Q: What does DFT-r2SCAN give for Hf incorporated on the Ti sublattice in titanium niobium oxide TiNbO4 in I-4m2 (1 out of 5)?
A: The net spin moment of the cell is 3.336 μB and the largest spin moment on one atom is 0.486 μB.

Task: estimate the TPSS result for neutral Ge on the Ti site (site 1 of 2) in GePt2SiTi2 in R3m (simulation box of 24 atoms).
Answer: calculated widest gap near the Fermi level 0.294 eV and calculated gap between filled and empty levels 0.294 eV